formula	symmetry	functional	Drude plasma energy ħΩ_p [eV]	rms Fermi velocity ⟨v_F²⟩^(1/2) [×10⁵ m/s]	product of resistivity and mean free path [×10⁻¹⁶ Ω m²]	lowest Drude plasma frequency [eV]	largest intraband plasma frequency [eV]	ρ0λ along the best axis [×10⁻¹⁶ Ω m²]
MgTi₄Ru₅	P4/mmm, No. 123	r2SCAN	4.78	5.39	13.0	4.77	4.78	12.6
HfNbGe	Pnma, No. 62	r2SCAN	3.15	3.80	20.2	2.65	3.90	13.5